DFT results

[r2SCAN+rVV10] polar o-Hf₀.₅Zr₀.₅O₂ with 3.12% of the cations replaced by Sr and 1.56% of the O sites left vacant as compensation, (001) film, ε_xx = ε_yy = 0%, single SQS cell (Zr₁₆Hf₁₅SrO₆₃): mean Bader charge on Sr atoms = 1.59 e, mean Bader charge on Hf atoms = 2.73 e, mean Bader charge on Zr atoms = 2.69 e, mean Bader charge on O atoms = -1.36 e
[r2SCAN+rVV10] polar orthorhombic (Pca21) ZrO2 with Sr on 3.12% of the cation sites and compensating vacancies on 1.56% of the O sites, (111) film at -3% biaxial strain, one quasi-random Zr31SrO63 cell: mean Bader charge on Sr atoms = 1.58 e, mean Bader charge on Zr atoms = 2.68 e, mean Bader charge on O atoms = -1.34 e
[r2SCAN+rVV10] HfO₂ + 3.12 at.% Sr (cation basis), orthorhombic Pbca, antipolar, with 1.56% of O sites empty to balance the dopant charge, film constrained in plane to the (001) net of the polar phase, biaxially strained by 0%, own lowest-energy orientation, alloy modeled by one Hf₃₁SrO₆₃ SQS: mean Bader charge on Sr atoms = 1.60 e, mean Bader charge on Hf atoms = 2.73 e, mean Bader charge on O atoms = -1.37 e
[r2SCAN+rVV10] polar o-HfO₂ with 6.25% of the cations replaced by Sr and 3.12% of the O sites left vacant as compensation, (001) film, ε_xx = ε_yy = 0%, single SQS cell (Hf₃₀Sr₂O₆₂): mean Bader charge on Sr atoms = 1.59 e, mean Bader charge on Hf atoms = 2.72 e, mean Bader charge on O atoms = -1.37 e